a-SiO₂ surface at a free OH coverage of 1.4 per nm², one impact of a neutral 5 eV Cl atom, perpendicular impact, aimed 0.34 Å laterally from an O atom lying 0.6 Å beneath the top and 1.46 Å from a Si atom 1.2 Å beneath the top, 0 K slab
functional: r2SCAN molecular dynamics
remark: one trajectory, not a mean; a learned potential made the glass
greatest depth of the Cl (below the host's highest atom, negative above it): 0.01 Å
closest approach of the projectile to any H atom: 1.95 Å
closest approach of the projectile to any O atom: 1.82 Å
closest approach of the projectile to any Si atom: 1.92 Å